compound, space group, case, functional, remark, result
NbRuN, P4/nmm, -, AM05, -, average DOS within approximately ±0.4 eV of the Fermi level 0.715 states/eV per atom
Co₂Cu₅, R3̄m, "Ga-on-Co substitution, 25% Ga substitution", r²SCAN, -, average DOS within approximately ±0.4 eV of the Fermi level 0.444 states/eV per atom; DOS spin polarization near EF -37.35 %; total magnetic moment per cell 5.392 μ_B; highest spin magnetic moment among all atomic sites 1.912 μ_B
LaCo₂SiP, I4mm, "Se-on-P substitution, 1-in-5 replacement", GGA-PBEsol, -, average DOS within approximately ±0.4 eV of the Fermi level 0.698 states/eV per atom; DOS spin polarization near EF 10.24 %; total magnetic moment per cell 6.019 μ_B; highest spin magnetic moment among all atomic sites 0.667 μ_B
ScIn₂S₄, Imma, "neutral missing S atom (next to 2 In and 2 Sc), simulation box of 28 atoms", HSE06, -, average DOS within approximately ±0.4 eV of the Fermi level 0.255 states/eV per atom
CrB-type ZrAl, Cmcm, "Hf substituting for Zr, 1 in 12", GGA-PBEsol, -, average DOS within approximately ±0.4 eV of the Fermi level 0.811 states/eV per atom
MgCo₆AsP₃, P6̄m2, -, r²SCAN, -, average DOS within approximately ±0.4 eV of the Fermi level 0.589 states/eV per atom
Ru5Pt, P-62m, -, HSE12s, -, average DOS within approximately ±0.4 eV of the Fermi level 0.710 states/eV per atom
Hf3Zr3TiN8, R-3m, -, LDA, -, average DOS within approximately ±0.4 eV of the Fermi level 0.240 states/eV per atom
Ti2ZnN, P63/mmc, "Sb substituting for Zn, 1 in 8", r²SCAN, -, average DOS within approximately ±0.4 eV of the Fermi level 0.446 states/eV per atom
Pd₃S₈, R3̄, -, r²SCAN, -, average DOS within approximately ±0.4 eV of the Fermi level 0.457 states/eV per atom
Y₆Si₂SbTe₃, P1̄, "neutral missing Y atom (next to 3 Si and 3 Te), simulation box of 36 atoms", r²SCAN, -, average DOS within approximately ±0.4 eV of the Fermi level 0.236 states/eV per atom
Mg₁₀NiRh₇Bi₂, I4/mmm, well-separated dopants, GGA-PBEsol, -, average DOS within approximately ±0.4 eV of the Fermi level 0.530 states/eV per atom
Ag₃F₈, P2₁/c, -, r²SCAN, -, average DOS within approximately ±0.4 eV of the Fermi level 0.274 states/eV per atom
MgNiZn₁₁, P1̄, "neutral missing Zn atom (next to 2 Mg, 1 Ni and 9 Zn), simulation box of 26 atoms", HISS, -, average DOS within approximately ±0.4 eV of the Fermi level 0.232 states/eV per atom
Pd₅ZnSe, P4/mmm, "Co-on-Pd substitution (12-fold site), 1-in-20 replacement", GGA-PBEsol, -, average DOS within approximately ±0.4 eV of the Fermi level 0.479 states/eV per atom; DOS spin polarization near EF -30.97 %; total magnetic moment per cell 1.485 μ_B; highest spin magnetic moment among all atomic sites 1.641 μ_B
MoSiC2, R3m, "neutral Si interstitial, 28-atom cell", GGA-PBEsol, "doubtful: the average over energy may be far from the value at the Fermi level itself, and can even change the other way", average DOS within approximately ±0.4 eV of the Fermi level 0.458 states/eV per atom
V₄GaGe, P4/mmm, "Sn-on-Ge substitution, 1-in-4 replacement", GGA-PBEsol, -, average DOS within approximately ±0.4 eV of the Fermi level 0.773 states/eV per atom
RhPd₄, R3̄m, "neutral missing Pd atom (next to 12 Pd), simulation box of 35 atoms", r2SCAN+SOC, -, average DOS within approximately ±0.4 eV of the Fermi level 1.609 states/eV per atom
WNi4, C2/m, -, r²SCAN, -, average DOS within approximately ±0.4 eV of the Fermi level 0.966 states/eV per atom
La₂Au₃GaAl₄, C222, "Ba-on-La substitution, 1-in-6 replacement", r²SCAN, -, average DOS within approximately ±0.4 eV of the Fermi level 0.437 states/eV per atom
Re₃P₄, P1̄, "W-on-Re substitution (11-fold site), 1-in-15 replacement", AM05, -, average DOS within approximately ±0.4 eV of the Fermi level 0.412 states/eV per atom
U3Fe2Si7, P2/m, "Nb substituting for U (next to 2 Fe and 12 Si), 1 in 6", LDA, -, average DOS within approximately ±0.4 eV of the Fermi level 1.342 states/eV per atom; DOS spin polarization near EF 38.58 %; total magnetic moment per cell 5.783 μ_B; highest spin magnetic moment among all atomic sites 1.280 μ_B
ordered Sn₀.₅Ge₀.₅InP₂, Fmm2, "neutral In antisite on the Sn site, simulation box of 32 atoms", GGA-PBEsol, -, average DOS within approximately ±0.4 eV of the Fermi level 0.184 states/eV per atom
Fe2Ir2Rh2Pt3, Cm, -, TM, not the ground state, average DOS within approximately ±0.4 eV of the Fermi level 1.096 states/eV per atom; DOS spin polarization near EF 3.68 %; highest spin magnetic moment among all atomic sites 2.933 μ_B
TiCo₇Al₈, Cmmm, middle pair, BEEF-vdW, -, average DOS within approximately ±0.4 eV of the Fermi level 0.553 states/eV per atom; DOS spin polarization near EF 21.75 %; total magnetic moment per cell 4.94 μ_B; highest spin magnetic moment among all atomic sites 0.606 μ_B
Ca₂Ir₄InGe₃, P4̄m2, "As-on-Ge substitution (4-fold site), 6.67% As substitution", r2SCAN-L, -, average DOS within approximately ±0.4 eV of the Fermi level 0.411 states/eV per atom
MoP2, P21, -, LDA, -, average DOS within approximately ±0.4 eV of the Fermi level 0.186 states/eV per atom
ZrTaNb₄N₆, P3m1, "neutral missing Nb atom (site 3 of 4), simulation box of 48 atoms", HSE12s, -, average DOS within approximately ±0.4 eV of the Fermi level 0.220 states/eV per atom
Ti₅Cu₂Al₃, P1̄, -, rev-vdW-DF2, -, average DOS within approximately ±0.4 eV of the Fermi level 0.921 states/eV per atom
Ge2SiC, R3m, "S substituting for C, 25% S", GGA-PBEsol, -, average DOS within approximately ±0.4 eV of the Fermi level 0.200 states/eV per atom
ordered Ga₀.₅Al₁.₅NAs, Pm, -, HSE06, -, average DOS within approximately ±0.4 eV of the Fermi level 0.012 states/eV per atom
TiCu2Al3, Pm, "neutral Ti-on-Al antisite (site 1 of 3), 24-atom cell", LDA, -, average DOS within approximately ±0.4 eV of the Fermi level 0.497 states/eV per atom